Computed values

Calculations on Ti2CH2 in P3m1 with optB86b-vdW yield a ρ of 4.49 g/cc, an energy relative to competing phases of 146 meV atom⁻¹ and an electronic DOS g(EF) of 0.20 per eV per atom. With r²SCAN, we obtain for bcc Cr (NSP calculation) a ρ of 7.63 g/cc, a crystal binding energy relative to isolated atoms of 3.23 eV atom⁻¹ and an electronic DOS g(EF) of 0.585 per eV per atom. When Cr (bcc, Im-3m) is measured, the density is 7.2 g/cm³ and the cohesive energy is 95 kcal/mol, or 4.12 eV per atom (heat of sublimation). With r2SCAN+U, we obtain for monoclinic titanium oxide (Ti2O3) in P21/c a ρ of 4.41 g/cc. When Ti2O3 (corundum type, R-3c) is measured, the density is 4486 kg/m³, or 4.486 g/cm³. Calculations on triclinic barium tantalum niobium oxide (Ba2Ta5Nb10O32) in P-1 with r²SCAN yield a ρ of 6.96 g/cc, an energy relative to competing phases of -2 meV atom⁻¹, a crystal binding energy relative to isolated atoms of 7.03 eV atom⁻¹ and an electronic DOS g(EF) of 0.19 per eV per atom.